Crystal & Space group & System & Functional & Result & experiment \\
\hline
ZnO & - & N-on-O substitution ($\mathrm{N_{O}}$), 25% N substitution & r2SCAN & calculated largest energy gap near the Fermi level 0.417 eV; calculated HOMO-LUMO energy gap ΔE$_{HL}$ 0.000 eV & undoped ZnO (P63mc): band gap = 3.44 eV \\
GaInO$_3$ & R-3 & (0001) slab, 14.1 Å thick film & PBE0@PBE & calculated VBM–CBM gap 4.06 eV & bulk GaInO3 (β-Ga2O3 type, C2/m): band gap = 3.3 eV (approximate) \\